Computed values

We ran r²SCAN on monoclinic Hf3Sb2O9 (space group No. 5) and found that its net magnetization is 0.00 Bohr magnetons per atom.
When monoclinic Sn2BNSe2 (space group No. 4) is calculated with HSE, the computed E_gap is 1.59 eV.
We ran AMSET without the carriers' screening of phonons (r2SCAN's bands fitted to HSE06's, with spin-orbit coupling) on orthorhombic zinc monoarsenide (space group No. 61) (temperature: 900, bands: hse06, carriers: holes, doping: 19) and found that its hole mobility at 900 K (AMSET) is 70 cm² V⁻¹ s⁻¹, its AMSET hole mobility along the second-best axis at 900 K is 70 cm² V⁻¹ s⁻¹, its relative contribution of polar optical phonons to hole scattering in the pure crystal at 900 K is 97 %, its Fröhlich scattering rate for holes in the pristine material at 900 K is 67.0 per ps, its hole drift mobility μ computed using AMSET at a carrier density of 10¹⁹ cm⁻³ and 900 K is 63 cm² V⁻¹ s⁻¹ and its σ (p = 10¹⁹ cm⁻³, 900 K, AMSET) is 102 S/cm.
We ran r2SCAN+rVV10 on rhombohedral Ac2PbSe (space group No. 166) and found that its formation energy per atom is -1.47 eV atom⁻¹.
When orthorhombic ScMoB4 (space group No. 55) is calculated with G0W0 from r2SCAN (with r2SCAN's spin-orbit coupling added), the computed Eg^dir (G0W0+SOC) is 0.56 eV and the lowest direct bandgap relative to the fundamental bandgap (one-shot GW with spin-orbit interaction) is 0.18 eV.
We ran r²SCAN on the cubic Sr2ZrGeO6 (210) surface (space group No. 225) and found that its E_surf is 1.45 J m-2.
We ran r2SCAN+rVV10 on triclinic Sn4SiTe5 (space group No. 1) and found that its formation energy per atom is -0.16 eV atom⁻¹.
When KSrLa3Te10 (space group I4mm) is calculated with r2SCAN, from the optical spectrum, the Drude plasma frequency is 4.78 eV.